A two-dimensional structure of hafnium titanium sulfide Hf3TiS8 (R-3m, No. 166) (1-layer) was studied in r2SCAN+SOC (remark: doubtful: it includes the strain energy of another functional's geometry), where its E_f equals -1.7 eV atom⁻¹.
Within LDA, a two-dimensional structure of AsSeCl (P63mc, No. 186) (1-layer) is found to have a cleavage energy E_cl of 0.2 J m⁻².
Within PET-MAD-S 1.6 (machine-learned potential), the (11-20) surface of TaWMo4Al2 intermetallic (R-3m, No. 166) (4.4-Å-thick slab) is found to have a specific surface energy of 2.4 J m⁻².
Within PBEsol+D3(BJ), SeO2 (selenium dioxide) (Pmc21, No. 26) is found to have a calculated maximum bandgap in the neighbourhood of the Fermi energy of 3.302 eV and a calculated HOMO-LUMO gap of 3.302 eV.